Computed values

[r2SCAN+D3(BJ)] RaB2SnO6 in R-3, No. 148, point defect N_O, 1 out of 18 (remark: doubtful: it includes the strain energy of another functional's geometry): substitution energy = 4.80 eV
[LDA] LaZnSi in P-6m2, Li substituting for Zn, 1 in 8: density of states within about 0.4 eV of the Fermi energy = 0.669 states/eV per atom